Within PBEsol, the (101) face of Nb$_{2}$Si [I4/mcm, tetragonal] (3.9 Å thick layer) is found to have a surface formation energy of 2.49 J/m2.

The (100) face of RhAl$_{8}$ [I4/mmm, tetragonal] (16.8 Å thick layer) was studied in SCAN+rVV10 (remark: doubtful: it includes the strain energy of another functional's geometry), where its surface formation energy equals 1.29 J/m2.

Within PBEsol, the (10$\bar{1}$0) face of B8 AlP (12.4 Å thick layer) is found to have a surface formation energy of 1.21 J/m2.

Within r²SCAN, the (11-20) surface of V3Ru3Ga2 [R3m] (10.5 Å film) is found to have a surface formation energy of 2.44 J/m2.